Calculated properties

crystal; system; functional; remark; vertical level above valence band of 4H-SiC (charge +1 to 0) [eV]; relaxation energy after the vertical transition (charge +1 to 0) [eV]; vertical level above valence band of 4H-SiC (charge 0 to +1) [eV]; relaxation energy after the vertical transition (charge 0 to +1) [eV]; mass-weighted displacement ΔQ between the charge states (+1/0) [amu^½ Å]
boron in place of silicon close to where SiO2 meets the polar surfaces of the 4H polytype of SiC; in 4H-SiC at a depth of 1.5 Å from its C-face (000-1) interface with SiO2 (no. 2), 4 C in the site's first shell; HSE06; "one site in one model; this method missed its lab check"; 1.50; 0.78; 0.06; 0.65; 1.7